Simulation summary

Task: estimate the HSE result for an O vacancy near the interface of amorphous Al2O3 on ZnO(11-20) (2.3 Å into the ZnO from interface 1, at a site bonded to 4 Zn) (remark: one site in one model; a metastable level; this method missed its lab check).
Answer: ε(+2/+1) − E$_{VBM}$, ZnO 2.49 eV, (+2/+1) charge transition level below the CBM of ZnO 0.03 eV, ε(+2/+1) − E$_{VBM}$, a-Al$_{2}$O$_{3}$ 2.24 eV, E$_{c}$ − E(+2/+1), amorphous Al$_{2}$O$_{3}$ 3.20 eV, ε(+1/0) − E$_{VBM}$, ZnO 1.96 eV and (+1/0) charge transition level below the CBM of ZnO 0.56 eV